DFT results

DFT (r2SCAN) gives an Ir27 Os8 Ta5(10$\bar{1}$0) slab (P$\bar{6}$m2) an E$_{surf}$ of 2.9 J m⁻².
DFT (r2SCAN) predicts that the (001) surface of Ag3TaTe4 (I-42m) (remark: may be polar) has an E$_{surf}$ of 0.6 J m⁻².
DFT (r2SCAN) gives a Ba1 Bi1 La1 O6 Zn1(011) slab (Pc) an E$_{surf}$ of 0.9 J m⁻².
r2SCAN+rVV10 predicts that a C4 Re1 Th3(001) slab (Pmmm) has an E$_{surf}$ of 1.4 J m⁻².
DFT (r2SCAN) gives a Ni5 Pt4(110) slab (I4/mmm) an E$_{surf}$ of 1.9 J m⁻².
DFT (r2SCAN) gives the (110) surface of Ag8PbMg16CdGa6S32 (P-42m) an E$_{surf}$ of 0.6 J m⁻².
DFT (r2SCAN) gives an eta-phase W$_{3}$Co$_{3}$C(111) slab an E$_{surf}$ of 2.7 J m⁻².
DFT (r2SCAN) gives a B8 La7 Pt20(118) slab (I4/mmm) an E$_{surf}$ of 1.3 J m⁻².
DFT (r2SCAN) predicts that a Ca3 O6 Pt1(21$\bar{3}$1) slab (R$\bar{3}$) has an E$_{surf}$ of 1.2 J m⁻².
DFT (r2SCAN) predicts that a Cr1 Na1 O4 Ti1(12$\bar{2}$) slab (P2$_{1}$/m) has an E$_{surf}$ of 0.9 J m⁻².
DFT (r2SCAN) gives a Ge11 O48 Ru1 Si12(111) slab (C2) an E$_{surf}$ of 1.0 J m⁻².
DFT (r2SCAN) gives a Be2 Si2 Sm1(103) slab (I4/mmm) an E$_{surf}$ of 0.8 J m⁻².
DFT (r2SCAN) gives the (010) surface of SiC (Pbam) an E$_{surf}$ of 2.4 J m⁻². Experiment gives SiC (phase not stated) a mean surface energy of 2.8 J/m² (ceramic).
r2SCAN+rVV10 predicts that the (001) surface of Ag2CdSnS4 (Pm) has an E$_{surf}$ of 0.4 J m⁻².
DFT (r2SCAN) predicts that a Ce1 La2 O10 Ti2 Y1(001) slab (Pm) has an E$_{surf}$ of 0.5 J m⁻².
DFT (r2SCAN) predicts that an As1 Bi8 In3 Ir1 O28 Ta3(1$\bar{1}$1) slab (P1) (remark: perhaps lowered by a distortion) has an E$_{surf}$ of 0.8 J m⁻².
DFT (r2SCAN) gives an Al1 Hf1 Zn2(211) slab (P4/mmm) an E$_{surf}$ of 2.0 J m⁻².
DFT (r2SCAN) predicts that a Ru1 Te1 Th1(111) slab (F$\bar{4}$3m) (remark: may be polar) has an E$_{surf}$ of 1.0 J m⁻².
DFT (r2SCAN) predicts that the (01-11) surface of Sr9Lu3ScGa2O18 (P-3c1) has an E$_{surf}$ of 1.2 J m⁻².
DFT (r2SCAN) predicts that an Ag2 Cu1 S4 Sb1(111) slab (I$\bar{4}$2m) has an E$_{surf}$ of 0.3 J m⁻².
r2SCAN+rVV10 predicts that a Hf5 O32 Pb3 Si8(110) slab (P$\bar{4}$m2) has an E$_{surf}$ of 1.5 J m⁻².
DFT (r2SCAN) predicts that a Bi2 Cs1 O12 Ta3 Tl2(0001) slab (R$\bar{3}$m) (remark: perhaps lowered by a distortion) has an E$_{surf}$ of 0.2 J m⁻².
DFT (r2SCAN) predicts that a N6 Sr1 W2 Zr1(010) slab (C2/c) has an E$_{surf}$ of 1.2 J m⁻².
r2SCAN+rVV10 predicts that a tetragonal arsenic pentoxide(101) slab has an E$_{surf}$ of 1.0 J m⁻².